When mobile electrons in BaNpO4(OH)·H2O [P-1, triclinic] is calculated with r²SCAN + SOC (remark: The undoped crystal's own electrons and holes change the coefficient by 10 μV/K or more up to 10¹⁹ per cm³ at 900 K, and the second set's often at heavier doping and lower temperature too. Those values, of which some even have their sign reversed, hang on the gap, and on giving electrons and holes the same relaxation time. r2SCAN usually makes a gap too narrow. HSE06 gives these bands a gap of 3.18 eV; The electrons are so heavy that they may hop rather than move in bands, which the calculation assumes), the thermopower S with 1e+18 carriers/cm³ at 900 K is 820 μV K⁻¹, the thermopower S with 1e+19 carriers/cm³ at 900 K is -79 μV K⁻¹, the thermopower S with 1e+20 carriers/cm³ at 900 K is -412 μV K⁻¹ and the thermopower S with 1e+21 carriers/cm³ at 900 K is -218 μV K⁻¹.
When mobile electrons in potassium lithium telluride KLiTe [P4/nmm, tetragonal] is calculated with r²SCAN + SOC, the thermopower S with 1e+18 carriers/cm³ at 900 K is -484 μV K⁻¹, the thermopower S with 1e+19 carriers/cm³ at 900 K is -292 μV K⁻¹ and the thermopower S with 1e+20 carriers/cm³ at 900 K is -141 μV K⁻¹.
We ran HSE06 + SOC on electrons in CaZnSi [P63/mmc] and found that its thermopower S with 1e+18 carriers/cm³ at 900 K is -19 μV K⁻¹, its thermopower S with 1e+19 carriers/cm³ at 900 K is -21 μV K⁻¹, its thermopower S with 1e+20 carriers/cm³ at 900 K is -42 μV K⁻¹ and its thermopower S with 1e+21 carriers/cm³ at 900 K is -118 μV K⁻¹.
We ran r²SCAN + SOC on holes in C4H6ClLiO6 [P-1] (remark: The holes are so heavy that they may hop rather than move in bands, which the calculation assumes) and found that its thermopower S with 1e+18 carriers/cm³ at 900 K is 867 μV K⁻¹, its thermopower S with 1e+19 carriers/cm³ at 900 K is 669 μV K⁻¹, its thermopower S with 1e+20 carriers/cm³ at 900 K is 470 μV K⁻¹ and its thermopower S with 1e+21 carriers/cm³ at 900 K is 270 μV K⁻¹.
We ran r²SCAN + SOC on mobile electrons in ordered Ca2Ge0.5Si0.5 [R-3m, rhombohedral] (remark: The undoped crystal's own electrons and holes change the coefficient by 10 μV/K or more up to 10¹⁸ per cm³ at 600 K and up to 10¹⁹ at 900 K, and the second set's often at heavier doping and lower temperature too. Those values hang on the gap, and on giving electrons and holes the same relaxation time. r2SCAN usually makes a gap too narrow. HSE06 gives these bands a gap of 0.99 eV) and found that its thermopower S with 1e+18 carriers/cm³ at 900 K is -361 μV K⁻¹, its thermopower S with 1e+19 carriers/cm³ at 900 K is -388 μV K⁻¹, its thermopower S with 1e+20 carriers/cm³ at 900 K is -254 μV K⁻¹ and its thermopower S with 1e+21 carriers/cm³ at 900 K is -101 μV K⁻¹.
When electrons in Cs2NaVO4 [P21/m] is calculated with r²SCAN + SOC, the thermopower S with 1e+18 carriers/cm³ at 900 K is -798 μV K⁻¹, the thermopower S with 1e+19 carriers/cm³ at 900 K is -599 μV K⁻¹, the thermopower S with 1e+20 carriers/cm³ at 900 K is -401 μV K⁻¹ and the thermopower S with 1e+21 carriers/cm³ at 900 K is -203 μV K⁻¹.
When p-type carriers in lithium peroxide [Immm, orthorhombic] is calculated with HSE06 + SOC, the thermopower S with 1e+18 carriers/cm³ at 900 K is 781 μV K⁻¹, the thermopower S with 1e+19 carriers/cm³ at 900 K is 583 μV K⁻¹, the thermopower S with 1e+20 carriers/cm³ at 900 K is 386 μV K⁻¹ and the thermopower S with 1e+21 carriers/cm³ at 900 K is 208 μV K⁻¹.
When p-type carriers in gallium titanium oxide Ga2TiO5 [C2/c, monoclinic] is calculated with HSE06 + SOC, the thermopower S with 1e+18 carriers/cm³ at 900 K is 833 μV K⁻¹, the thermopower S with 1e+19 carriers/cm³ at 900 K is 635 μV K⁻¹, the thermopower S with 1e+20 carriers/cm³ at 900 K is 437 μV K⁻¹ and the thermopower S with 1e+21 carriers/cm³ at 900 K is 242 μV K⁻¹.
When electrons in Tl2PtCl6 [Fm-3m] is calculated with HSE06 + SOC, the thermopower S with 1e+18 carriers/cm³ at 900 K is -671 μV K⁻¹, the thermopower S with 1e+19 carriers/cm³ at 900 K is -473 μV K⁻¹, the thermopower S with 1e+20 carriers/cm³ at 900 K is -278 μV K⁻¹ and the thermopower S with 1e+21 carriers/cm³ at 900 K is -104 μV K⁻¹.
When p-type carriers in ordered GaAl2O5 [Pnnm, orthorhombic] is calculated with r²SCAN + SOC (remark: The holes are so heavy that they may hop rather than move in bands, which the calculation assumes), the thermopower S with 1e+18 carriers/cm³ at 900 K is 835 μV K⁻¹, the thermopower S with 1e+19 carriers/cm³ at 900 K is 636 μV K⁻¹, the thermopower S with 1e+20 carriers/cm³ at 900 K is 438 μV K⁻¹ and the thermopower S with 1e+21 carriers/cm³ at 900 K is 241 μV K⁻¹.
We ran r²SCAN + SOC on p-type carriers in monoclinic strontium zinc tungstate and found that its thermopower S with 1e+18 carriers/cm³ at 900 K is 819 μV K⁻¹, its thermopower S with 1e+19 carriers/cm³ at 900 K is 621 μV K⁻¹, its thermopower S with 1e+20 carriers/cm³ at 900 K is 423 μV K⁻¹ and its thermopower S with 1e+21 carriers/cm³ at 900 K is 227 μV K⁻¹.
We ran HSE06 + SOC on electrons in KBS2 [R-3c] and found that its thermopower S with 1e+18 carriers/cm³ at 900 K is -777 μV K⁻¹, its thermopower S with 1e+19 carriers/cm³ at 900 K is -578 μV K⁻¹, its thermopower S with 1e+20 carriers/cm³ at 900 K is -380 μV K⁻¹ and its thermopower S with 1e+21 carriers/cm³ at 900 K is -176 μV K⁻¹.
When holes in CsReF8 [P4/nmm] is calculated with r²SCAN + SOC (remark: The holes are so heavy that they may hop rather than move in bands, which the calculation assumes), the thermopower S with 1e+18 carriers/cm³ at 900 K is 839 μV K⁻¹, the thermopower S with 1e+19 carriers/cm³ at 900 K is 641 μV K⁻¹, the thermopower S with 1e+20 carriers/cm³ at 900 K is 442 μV K⁻¹ and the thermopower S with 1e+21 carriers/cm³ at 900 K is 240 μV K⁻¹.
When mobile electrons in Ba2SrB2S6 [C2/m, monoclinic] is calculated with r²SCAN + SOC, the thermopower S with 1e+18 carriers/cm³ at 900 K is -687 μV K⁻¹, the thermopower S with 1e+19 carriers/cm³ at 900 K is -489 μV K⁻¹, the thermopower S with 1e+20 carriers/cm³ at 900 K is -298 μV K⁻¹ and the thermopower S with 1e+21 carriers/cm³ at 900 K is -132 μV K⁻¹.
We ran r²SCAN + SOC on mobile electrons in thallium zirconium sulfide Tl2ZrS3 [P2_1/m, monoclinic] (remark: The undoped crystal's own electrons and holes change the coefficient by 10 μV/K or more up to 10¹⁸ per cm³ at 900 K, and the second set's often at heavier doping and lower temperature too. Those values hang on the gap, and on giving electrons and holes the same relaxation time. r2SCAN usually makes a gap too narrow. HSE06 gives these bands a gap of 1.31 eV) and found that its thermopower S with 1e+18 carriers/cm³ at 900 K is -530 μV K⁻¹, its thermopower S with 1e+19 carriers/cm³ at 900 K is -537 μV K⁻¹, its thermopower S with 1e+20 carriers/cm³ at 900 K is -342 μV K⁻¹ and its thermopower S with 1e+21 carriers/cm³ at 900 K is -152 μV K⁻¹.
When p-type carriers in K2Au2P2Se6 [C2/m, monoclinic] is calculated with HSE06 + SOC, the thermopower S with 1e+18 carriers/cm³ at 900 K is 699 μV K⁻¹, the thermopower S with 1e+19 carriers/cm³ at 900 K is 501 μV K⁻¹, the thermopower S with 1e+20 carriers/cm³ at 900 K is 304 μV K⁻¹ and the thermopower S with 1e+21 carriers/cm³ at 900 K is 119 μV K⁻¹.
When p-type carriers in ordered Hg0.25Cd0.75S [P-43m, cubic] is calculated with r²SCAN + SOC (remark: The undoped crystal's own electrons and holes change the coefficient by 10 μV/K or more up to 10¹⁸ per cm³ at 900 K, and the second set's often at heavier doping and lower temperature too. Those values hang on the gap, and on giving electrons and holes the same relaxation time. r2SCAN usually makes a gap too narrow. HSE06 gives these bands a gap of 1.65 eV), the thermopower S with 1e+18 carriers/cm³ at 900 K is 714 μV K⁻¹, the thermopower S with 1e+19 carriers/cm³ at 900 K is 540 μV K⁻¹, the thermopower S with 1e+20 carriers/cm³ at 900 K is 343 μV K⁻¹ and the thermopower S with 1e+21 carriers/cm³ at 900 K is 160 μV K⁻¹.
When mobile electrons in CuAlSeS [Cc, monoclinic] is calculated with r²SCAN + SOC, the thermopower S with 1e+18 carriers/cm³ at 900 K is -483 μV K⁻¹, the thermopower S with 1e+19 carriers/cm³ at 900 K is -296 μV K⁻¹ and the thermopower S with 1e+20 carriers/cm³ at 900 K is -171 μV K⁻¹.
We ran HSE06 + SOC on p-type carriers in ordered ZnSn0.5Si0.5N2 [Pmn2_1, orthorhombic] and found that its thermopower S with 1e+18 carriers/cm³ at 900 K is 749 μV K⁻¹, its thermopower S with 1e+19 carriers/cm³ at 900 K is 551 μV K⁻¹, its thermopower S with 1e+20 carriers/cm³ at 900 K is 354 μV K⁻¹ and its thermopower S with 1e+21 carriers/cm³ at 900 K is 165 μV K⁻¹.
When mobile electrons in Te2SeO7 [Pmn2_1, orthorhombic] is calculated with HSE06 + SOC, the thermopower S with 1e+18 carriers/cm³ at 900 K is -771 μV K⁻¹, the thermopower S with 1e+19 carriers/cm³ at 900 K is -572 μV K⁻¹, the thermopower S with 1e+20 carriers/cm³ at 900 K is -374 μV K⁻¹ and the thermopower S with 1e+21 carriers/cm³ at 900 K is -178 μV K⁻¹.
We ran HSE06 + SOC on holes in Au2SnF8 [P-1] (remark: The holes are so heavy that they may hop rather than move in bands, which the calculation assumes) and found that its thermopower S with 1e+18 carriers/cm³ at 900 K is 826 μV K⁻¹, its thermopower S with 1e+19 carriers/cm³ at 900 K is 628 μV K⁻¹, its thermopower S with 1e+20 carriers/cm³ at 900 K is 429 μV K⁻¹ and its thermopower S with 1e+21 carriers/cm³ at 900 K is 227 μV K⁻¹.
We ran HSE06 + SOC on mobile electrons in tellurium trioxide [Pnma, orthorhombic] and found that its thermopower S with 1e+18 carriers/cm³ at 900 K is -575 μV K⁻¹, its thermopower S with 1e+19 carriers/cm³ at 900 K is -378 μV K⁻¹, its thermopower S with 1e+20 carriers/cm³ at 900 K is -191 μV K⁻¹ and its thermopower S with 1e+21 carriers/cm³ at 900 K is -64 μV K⁻¹.
When mobile electrons in MgTiRhAl intermetallic [F-43m, cubic] is calculated with r²SCAN + SOC (remark: The undoped crystal's own electrons and holes change the coefficient by 10 μV/K or more up to 10¹⁸ per cm³ at 600 K and up to 10¹⁹ at 900 K, and the second set's often at heavier doping and lower temperature too. Those values, of which some even have their sign reversed, hang on the gap, and on giving electrons and holes the same relaxation time. HSE06 gives these bands a gap of 1.11 eV), the thermopower S with 1e+18 carriers/cm³ at 900 K is 22 μV K⁻¹, the thermopower S with 1e+19 carriers/cm³ at 900 K is -312 μV K⁻¹, the thermopower S with 1e+20 carriers/cm³ at 900 K is -393 μV K⁻¹ and the thermopower S with 1e+21 carriers/cm³ at 900 K is -211 μV K⁻¹.
When mobile electrons in Ca2Sb2O2Se3 [C2/m, monoclinic] is calculated with r²SCAN + SOC (remark: The undoped crystal's own electrons and holes change the coefficient by 10 μV/K or more up to 10¹⁸ per cm³ at 600 K and up to 10¹⁹ at 900 K, and the second set's often at heavier doping and lower temperature too. Those values hang on the gap, and on giving electrons and holes the same relaxation time. r2SCAN usually makes a gap too narrow. HSE06 gives these bands a gap of 0.63 eV), the thermopower S with 1e+18 carriers/cm³ at 900 K is -53 μV K⁻¹, the thermopower S with 1e+19 carriers/cm³ at 900 K is -296 μV K⁻¹, the thermopower S with 1e+20 carriers/cm³ at 900 K is -259 μV K⁻¹ and the thermopower S with 1e+21 carriers/cm³ at 900 K is -112 μV K⁻¹.
We ran r²SCAN + SOC on mobile electrons in magnesium beryllium sulfide MgBe2S3 [Cc, monoclinic] and found that its thermopower S with 1e+18 carriers/cm³ at 900 K is -555 μV K⁻¹, its thermopower S with 1e+19 carriers/cm³ at 900 K is -360 μV K⁻¹ and its thermopower S with 1e+20 carriers/cm³ at 900 K is -191 μV K⁻¹.
When electrons in Ba2ScO3F [I4mm] is calculated with r²SCAN + SOC, the thermopower S with 1e+18 carriers/cm³ at 900 K is -566 μV K⁻¹, the thermopower S with 1e+19 carriers/cm³ at 900 K is -369 μV K⁻¹, the thermopower S with 1e+20 carriers/cm³ at 900 K is -183 μV K⁻¹ and the thermopower S with 1e+21 carriers/cm³ at 900 K is -81 μV K⁻¹.
We ran HSE06 + SOC on p-type carriers in magnesium zinc arsenide MgZn2As2 [P-3m1, trigonal] and found that its thermopower S with 1e+18 carriers/cm³ at 900 K is -192 μV K⁻¹, its thermopower S with 1e+19 carriers/cm³ at 900 K is 304 μV K⁻¹, its thermopower S with 1e+20 carriers/cm³ at 900 K is 246 μV K⁻¹ and its thermopower S with 1e+21 carriers/cm³ at 900 K is 106 μV K⁻¹.
When p-type carriers in Ca2GeB2O7 [P-42_1m, tetragonal] is calculated with HSE06 + SOC (remark: The holes are so heavy that they may hop rather than move in bands, which the calculation assumes), the thermopower S with 1e+18 carriers/cm³ at 900 K is 910 μV K⁻¹, the thermopower S with 1e+19 carriers/cm³ at 900 K is 711 μV K⁻¹, the thermopower S with 1e+20 carriers/cm³ at 900 K is 513 μV K⁻¹ and the thermopower S with 1e+21 carriers/cm³ at 900 K is 315 μV K⁻¹.
When p-type carriers in calcium gallium tin oxide CaGa2SnO6 [R-3, rhombohedral] is calculated with r²SCAN + SOC, the thermopower S with 1e+18 carriers/cm³ at 900 K is 929 μV K⁻¹, the thermopower S with 1e+19 carriers/cm³ at 900 K is 730 μV K⁻¹, the thermopower S with 1e+20 carriers/cm³ at 900 K is 532 μV K⁻¹ and the thermopower S with 1e+21 carriers/cm³ at 900 K is 334 μV K⁻¹.
We ran HSE06 + SOC on p-type carriers in NbSbO4 [Pnna, orthorhombic] and found that its thermopower S with 1e+18 carriers/cm³ at 900 K is 763 μV K⁻¹, its thermopower S with 1e+19 carriers/cm³ at 900 K is 565 μV K⁻¹, its thermopower S with 1e+20 carriers/cm³ at 900 K is 366 μV K⁻¹ and its thermopower S with 1e+21 carriers/cm³ at 900 K is 168 μV K⁻¹.
When p-type carriers in fergusonite lanthanum niobate [C2/c, monoclinic] is calculated with HSE06 + SOC, the thermopower S with 1e+18 carriers/cm³ at 900 K is 821 μV K⁻¹, the thermopower S with 1e+19 carriers/cm³ at 900 K is 623 μV K⁻¹, the thermopower S with 1e+20 carriers/cm³ at 900 K is 425 μV K⁻¹ and the thermopower S with 1e+21 carriers/cm³ at 900 K is 232 μV K⁻¹.
When mobile electrons in Li4Ca2MgSi2N6 [C2/m, monoclinic] is calculated with HSE06 + SOC, the thermopower S with 1e+18 carriers/cm³ at 900 K is -688 μV K⁻¹, the thermopower S with 1e+19 carriers/cm³ at 900 K is -491 μV K⁻¹, the thermopower S with 1e+20 carriers/cm³ at 900 K is -299 μV K⁻¹ and the thermopower S with 1e+21 carriers/cm³ at 900 K is -147 μV K⁻¹.